Simulation summary

Si0.5Ge0.5(100)-(2×1), with one H on each dimer atom, then modified (added O: 6.5 per nm²), recoil ejection of O from the surface, kick along the outward normal to the O atom, which has 2 O-Si bonds to the surface and lies 1.21 Å below the highest atom, 1.22 nm² cell at 0 K, one trajectory after a recoil of 12.02 eV; r2SCAN molecular dynamics; magnetic moment within the O's atomic spheres (at 71.88 fs) 1.42 μB; magnetic moment within the O's atomic spheres (at 99.82 fs) 1.54 μB
initially bare Al(110), then modified (added O: 13.3 per nm²), recoil ejection of O from the surface, kick along the outward normal to the O atom, which has 2 O-Al bonds to the surface and is outermost, 0.90 nm² cell at 0 K, one trajectory after a recoil of 10.72 eV; r2SCAN molecular dynamics; magnetic moment within the O's atomic spheres (at 4.86 fs) 0.00 μB; magnetic moment within the O's atomic spheres (at 10.49 fs) 0.00 μB; magnetic moment within the O's atomic spheres (at 16.59 fs) 0.00 μB; magnetic moment within the O's atomic spheres (at 26.66 fs) 1.16 μB; magnetic moment within the O's atomic spheres (at 39.33 fs) 1.19 μB; magnetic moment within the O's atomic spheres (at 54.89 fs) 1.29 μB